Computed values

[DFT-r2SCAN] InGaZnO4 (amorphous, low density, 5.53 g/cm³), O atom (bonded to 1 In, 2 Ga and 1 Zn at 1.87 to 2.59 Å), defect-free, quenched sample 8 (remark: such values missed their lab check; a learned potential made the glass): oxygen-17 quadrupolar coupling C_Q = 4.03 MHz, η (EFG) = 0.29